r2SCAN+rVV10 gives initially bare Rh(100), after adsorbing 0.9 Br per nm² (1.15 nm² cell) (remark: from a provisional projection; its electronic state is in doubt) a mean ICOHP of the intact back bonds to Rh before the modification (surface Rh bonded to 1 Br of the added atoms) of -1.33 eV and a mean ICOHP of the intact back bonds to Rh after the modification (surface Rh bonded to 1 Br of the added atoms) of -1.24 eV.